crystal, symmetry, system, method, softest optical mode frequency at q = 0 (negative if unstable) [cm^-1]
PtH4, I41md, +2% biaxial strain in the (001) plane, DFT-PBEsol, 118.8
Zn5SSe3Te, Imm2, +1.6% biaxial strain in the (001) plane, DFT-PBE, 47.56